Relaxed structures from a DFT study of Pt on Si's site next to Sb on Si's site in Si (Fd-3m)

They can include metastable forms, forms that only their symmetry keeps from distorting, and reference structures, such as a clean host or a free molecule. Many lattices were held, and may come from another functional. Learned potentials proposed many of the starting structures, and made any amorphous part.

A supercell with the defect (1 Pt, 1 Sb and 214 Si atoms, charge +1), relaxed in r2SCAN:
216
Lattice="16.3327 0 0 0 0 16.3327 0 -16.3327 0" pbc="T T T"
Si 0.675 -15.649 0.683
Si 6.116 -15.649 0.673
Si 11.558 -15.647 0.696
Si 3.399 -12.93 0.67
Si 8.843 -12.928 0.685
Si 14.285 -12.917 0.695
Si 0.679 -10.209 0.667
Si 6.123 -10.21 0.677
Si 11.567 -10.203 0.686
Si 3.404 -7.493 0.668
Si 8.847 -7.487 0.681
Si 14.291 -7.482 0.678
Si 0.678 -4.768 0.677
Si 6.126 -4.77 0.672
Si 11.569 -4.769 0.686
Si 3.401 -2.042 0.676
Si 8.835 -2.045 0.692
Si 14.285 -2.041 0.686
Si 4.762 -14.285 2.032
Si 15.651 -14.284 2.043
Si 2.042 -11.562 2.027
Si 7.485 -11.567 2.042
Si 15.647 -8.859 2.031
Si 4.765 -8.847 2.036
Si 10.208 -8.844 2.046
Si 2.043 -6.134 2.028
Si 7.488 -6.124 2.039
Si 12.93 -6.129 2.043
Si 4.771 -3.404 2.028
Si 10.207 -3.403 2.04
Si 15.651 -3.406 2.037
Si 2.045 -0.676 2.034
Si 7.497 -0.676 2.031
Si 12.928 -0.676 2.045
Si 10.207 -14.283 2.053
Si 12.928 -11.559 2.055
Si 3.409 -15.65 3.391
Si 8.854 -15.649 3.411
Si 14.292 -15.65 3.403
Si 0.68 -12.914 3.389
Si 6.127 -12.933 3.4
Si 11.572 -12.927 3.414
Si 3.407 -10.213 3.394
Si 8.85 -10.21 3.404
Si 14.294 -10.209 3.418
Si 0.689 -7.511 3.38
Si 6.13 -7.49 3.397
Si 11.574 -7.49 3.408
Si 3.413 -4.777 3.383
Si 8.856 -4.77 3.402
Si 14.293 -4.767 3.399
Si 0.685 -2.044 3.388
Si 6.162 -2.05 3.366
Si 11.564 -2.041 3.397
Si 2.051 -14.264 4.736
Si 15.653 -6.158 4.729
Si 2.056 -3.407 4.732
Si 4.832 -0.672 4.696
Si 7.495 -14.285 4.765
Si 12.938 -14.294 4.774
Si 4.77 -11.569 4.758
Si 10.214 -11.566 4.771
Si 15.654 -11.58 4.778
Si 2.045 -8.859 4.757
Si 7.492 -8.847 4.762
Si 12.935 -8.845 4.775
Si 4.77 -6.13 4.757
Si 10.216 -6.127 4.766
Si 7.499 -3.404 4.756
Si 12.92 -3.405 4.75
Si 10.221 -0.684 4.776
Si 15.663 -0.682 4.75
Si 3.515 -2.069 6.012
Si 6.136 -15.65 6.119
Si 0.685 -15.623 6.084
Si 11.588 -15.65 6.146
Si 14.3 -12.955 6.149
Si 3.406 -12.923 6.122
Si 8.857 -12.93 6.129
Si 0.681 -10.212 6.128
Si 6.133 -10.213 6.12
Si 11.579 -10.213 6.133
Si 3.413 -7.502 6.114
Si 8.859 -7.493 6.124
Si 14.295 -7.48 6.134
Si 0.712 -4.817 6.065
Si 6.145 -4.777 6.114
Si 11.571 -4.759 6.13
Si 8.851 -2.042 6.126
Si 14.279 -2.034 6.099
Si 2.278 -0.556 7.25
Si 15.588 -3.517 7.355
Si 4.791 -14.264 7.477
Si 10.214 -14.294 7.496
Si 15.658 -14.339 7.531
Si 2.04 -11.574 7.488
Si 7.501 -11.562 7.486
Si 12.939 -11.58 7.497
Si 4.77 -8.859 7.483
Si 10.22 -8.847 7.491
Si 15.652 -8.849 7.488
Si 2.051 -6.147 7.476
Si 7.499 -6.134 7.484
Si 12.93 -6.114 7.497
Si 4.796 -3.407 7.471
Si 10.206 -3.404 7.489
Si 7.493 -0.676 7.483
Si 12.953 -0.701 7.524
Sb 0.838 -2.004 8.689
Si 3.443 -15.623 8.843
Si 6.138 -12.914 8.847
Si 3.4 -10.212 8.846
Si 8.86 -10.209 8.848
Si 0.681 -7.489 8.846
Si 6.147 -7.511 8.838
Si 3.462 -4.817 8.816
Si 8.85 -4.768 8.85
Si 6.139 -2.044 8.842
Si 8.844 -15.649 8.852
Si 0.676 -12.936 8.851
Si 11.568 -12.933 8.857
Si 14.292 -10.209 8.853
Si 11.572 -7.48 8.854
Si 14.283 -4.746 8.875
Si 11.555 -2.039 8.858
Si 14.295 -15.68 8.95
Si 1.996 -14.339 10.202
Si 7.484 -14.284 10.209
Si 12.915 -14.296 10.248
Si 4.75 -11.58 10.206
Si 10.21 -11.568 10.219
Si 15.647 -11.574 10.213
Si 7.497 -8.859 10.213
Si 2.04 -8.849 10.208
Si 12.932 -8.843 10.211
Si 4.798 -6.158 10.207
Si 10.217 -6.114 10.213
Si 15.655 -6.121 10.205
Si 7.491 -3.406 10.209
Si 12.943 -3.342 10.231
Si 4.777 -0.682 10.197
Si 10.198 -0.673 10.218
Si 2.172 -3.517 10.272
Pt 15.589 -0.782 10.271
Si 0.577 -15.68 11.565
Si 6.124 -15.65 11.568
Si 11.529 -15.639 11.599
Si 3.378 -12.955 11.56
Si 8.833 -12.917 11.575
Si 14.276 -12.917 11.584
Si 0.674 -10.209 11.568
Si 6.11 -10.209 11.566
Si 11.565 -10.199 11.575
Si 3.393 -7.48 11.565
Si 8.849 -7.482 11.569
Si 14.29 -7.478 11.57
Si 6.128 -4.767 11.567
Si 0.652 -4.746 11.577
Si 11.578 -4.743 11.577
Si 3.428 -2.034 11.581
Si 8.841 -2.041 11.575
Si 14.161 -1.894 11.699
Si 4.753 -14.294 12.922
Si 10.18 -14.27 12.947
Si 15.612 -14.296 12.945
Si 2.03 -11.58 12.921
Si 7.472 -11.559 12.932
Si 12.92 -11.556 12.94
Si 4.752 -8.845 12.925
Si 10.205 -8.84 12.934
Si 15.649 -8.843 12.928
Si 2.03 -6.114 12.93
Si 7.484 -6.129 12.93
Si 12.93 -6.114 12.93
Si 4.777 -3.405 12.94
Si 10.198 -3.399 12.939
Si 15.629 -3.343 12.917
Si 2.003 -0.701 12.907
Si 7.482 -0.676 12.932
Si 12.804 -0.643 13.056
Si 3.381 -15.65 14.272
Si 8.832 -15.647 14.302
Si 14.261 -15.639 14.331
Si 0.67 -12.932 14.292
Si 6.113 -12.927 14.288
Si 11.56 -12.921 14.3
Si 3.394 -10.213 14.281
Si 8.841 -10.203 14.293
Si 14.285 -10.199 14.294
Si 0.674 -7.48 14.288
Si 6.119 -7.49 14.285
Si 11.568 -7.479 14.292
Si 3.398 -4.759 14.289
Si 8.841 -4.769 14.291
Si 14.283 -4.743 14.282
Si 0.669 -2.039 14.305
Si 6.13 -2.041 14.296
Si 11.497 -2.049 14.363
Si 2.031 -14.294 15.646
Si 4.756 -11.566 15.646
Si 15.641 -11.568 15.65
Si 2.036 -8.847 15.64
Si 4.761 -6.127 15.644
Si 15.647 -6.114 15.643
Si 4.751 -0.684 15.639
Si 7.474 -14.283 15.653
Si 12.913 -14.27 15.68
Si 10.201 -11.561 15.659
Si 7.482 -8.844 15.652
Si 12.926 -8.84 15.655
Si 10.206 -6.123 15.653
Si 2.038 -3.404 15.654
Si 7.487 -3.403 15.653
Si 12.921 -3.399 15.662
Si 10.169 -0.669 15.691
Si 15.642 -0.673 15.662
